Calculated properties

Within r²SCAN+rVV10, SnGeTe2 (space group P21/m) is found to have a ΔHf of -0.13 eV per atom.
MgP4Rh6 (space group P-6m2, hexagonal) was studied in r2SCAN meta-GGA, where its ΔHf equals -0.81 eV per atom.